At the DFT-r2SCAN level, P_N (next to 4 Al) in WMoAl2N4 (P3m1) (1 in every 16 substituted) shows a substitution energy E_sub of 5.16 eV.